First-principles data

[r²SCAN+rVV10] clean (110) surface of tungsten, ZrCl4 adsorbed on a full inhibitor layer of (dimethylamino)trimethylsilane (bound by SiMe3(NMe2) → SiC5H14N* + ½ H2; 2.0 per nm²), less one molecule per cell,, 1.48 nm² cell: d(Cl_ads–W_surf), shortest = 2.52 Å, d(Zr_ads–W_surf), shortest = 2.74 Å, height of the precursor Zr atom above the topmost heavy atom of the undisturbed layer = -2.4 Å, net Bader charge on the adsorbed molecule = -0.93 e